Calculated properties

Task: estimate the DFT-HSE06 result for a Si-for-Zn substitution in chalcopyrite As₂GeZn (space group I-42d) (1/16 substitution) (remark: doubtful: it includes the strain energy of another functional's geometry).
Answer: substitution energy 2.37 eV

Task: estimate the DFT-r2SCAN result for a Sn-for-Si substitution in HfPtSi (space group Pnma) (1/8 substitution).
Answer: substitution energy 1.81 eV

Task: estimate the DFT-PBEsol result for Sb substituting for Pd (4-fold site) in Pd2Si (space group P31m) (1 in 18).
Answer: substitution energy 3.67 eV

Q: What does PET-OMAD-S (machine-learned potential) give for an Ag-for-Pd substitution in PdTi₃ (space group Pm-3n) (1/8 substitution)?
A: The substitution energy is 1.47 eV.